First-principles data

ZrCo4Si2 (P42/mnm)
functional: DFT (r2SCAN)
total magnetic moment per atom: 0.8 Bohr magnetons per atom

Eu6RuO12 (R-3)
functional: DFT (r2SCAN)
total magnetic moment per atom: 2.0 Bohr magnetons per atom

Sc5As2Se (Pnma)
functional: DFT (r2SCAN)
total magnetic moment per atom: 0.0 Bohr magnetons per atom

Ce2GeCl2 (P-3m1)
functional: r2SCAN+rVV10
total magnetic moment per atom: 0.4 Bohr magnetons per atom

Zr2Cr4Si5 (Ibam)
functional: DFT (r2SCAN)
total magnetic moment per atom: 0.0 Bohr magnetons per atom

Cd2RhF8 (C2/m)
functional: DFT (r2SCAN)
total magnetic moment per atom: 0.1 Bohr magnetons per atom

C20H26CoF8N4O10 (P-1)
functional: r2SCAN+rVV10
total magnetic moment per atom: 0.0 Bohr magnetons per atom

KFeH4P4O14 (P-1)
functional: r2SCAN+U+rVV10
total magnetic moment per atom: 0.0 Bohr magnetons per atom

TlFeW2O8 (P-3m1)
functional: r2SCAN+U
total magnetic moment per atom: 0.0 Bohr magnetons per atom

La5Ga2Te (I4/mcm)
functional: DFT (r2SCAN)
total magnetic moment per atom: 0.2 Bohr magnetons per atom

Au3PoO6 (C2/m)
functional: DFT (r2SCAN)
total magnetic moment per atom: 0.0 Bohr magnetons per atom

Ti6MnSe2 (P-62m)
functional: DFT (r2SCAN)
total magnetic moment per atom: 0.3 Bohr magnetons per atom

Rb3Ce3NpS8 (R-3m)
functional: r2SCAN+rVV10
total magnetic moment per atom: 0.4 Bohr magnetons per atom

V5Mo5Cr2 (C2/m)
functional: DFT (r2SCAN)
total magnetic moment per atom: 0.0 Bohr magnetons per atom

Fe5B3 (I4/mcm)
functional: DFT (r2SCAN)
total magnetic moment per atom: 1.4 Bohr magnetons per atom

V14Cr (P42/mnm)
functional: DFT (r2SCAN)
total magnetic moment per atom: 0.0 Bohr magnetons per atom